With r²SCAN+rVV10, we obtain for non-crystalline Hf₂₉.₃Zr₄O₆₆.₇ (remark: a learned potential made the glass) a mass density (ρ) of 9.065 g/cc, a Young's modulus of 151 GPa, a mean coordination of the cations of 6.45, a bond length averaged over all bonds of 2.112 Å and an E_form of -3.72 eV/atom. Calculations on amorphous Ti74Ba26 oxide with r²SCAN+rVV10 (remark: a learned potential made the glass) yield a mass density (ρ) of 4.422 g/cc, a Young's modulus of 89.3 GPa, a mean coordination of the cations of 6.26, a bond length averaged over all bonds of 2.255 Å and an E_form of -3.37 eV/atom. Calculations on non-crystalline Si–Zr–O–N (34.3 at.% Si, 7 at.% Zr, 10.6 at.% O and 48.1 at.% N) with r²SCAN with HSE06's shift (remark: a learned potential made the glass) yield a computed Tauc gap of 3.59 eV and a refractive index n at λ = 633 nm of 2.115. Calculations on non-crystalline Al–Zr–O–N (29.4 at.% Al, 10.9 at.% Zr, 47.8 at.% O and 12 at.% N) with r²SCAN+rVV10 (remark: a learned potential made the glass) yield a mass density (ρ) of 3.974 g/cc, a Young's modulus of 163 GPa, a mean coordination of the cations of 4.95, a bond length averaged over all bonds of 1.938 Å and an E_form of -2.92 eV/atom. With r²SCAN, we obtain for non-crystalline Sn₁₆.₉Zn₁₃.₈Si₅Ga₂.₇O₆₁.₆ (remark: a learned potential made the glass) a total dielectric constant (electronic + ionic) of 12.8. With r²SCAN with HSE06's shift, we obtain for non-crystalline In₁₈.₉Si₁₁Ga₇.₉O₆₂.₂ (remark: a learned potential made the glass) a refractive index n at λ = 633 nm of 1.844. Calculations on non-crystalline Ta₂₁.₆Mg₁₂.₂O₆₆.₂ with r²SCAN (remark: a learned potential made the glass) yield a total dielectric constant (electronic + ionic) of 16.1. With r²SCAN with HSE06's shift, we obtain for non-crystalline Si–Al–Sr–O–N (15.9 at.% Si, 14.6 at.% Al, 13.7 at.% Sr, 32.3 at.% O and 23.4 at.% N) (remark: a learned potential made the glass) a computed Tauc gap of 4.30 eV and a refractive index n at λ = 633 nm of 1.818. Calculations on non-crystalline Al₁₅.₈Si₁₁.₆B₆.₆Sr₄.₆O₆₁.₄ with r²SCAN (remark: a learned potential made the glass) yield a total dielectric constant (electronic + ionic) of 6.53. With r²SCAN with HSE06's shift, we obtain for amorphous As33Sb32Te35 (remark: a learned potential made the glass; this method failed a lab check: Tauc gap, between like materials) a computed Tauc gap of 0.540 eV. Calculations on non-crystalline Hf₁₉.₈Ta₈.₆Zr₃.₅O₆₈.₁ with r²SCAN with HSE06's shift (remark: a learned potential made the glass) yield a computed Tauc gap of 4.96 eV and a refractive index n at λ = 633 nm of 2.144. Calculations on non-crystalline SbPTeS (atomic ratio Sb:P:Te:S = 9:6:80:5) with r²SCAN with HSE06's shift (remark: a learned potential made the glass) yield a refractive index n at λ = 1550 nm of 4.936.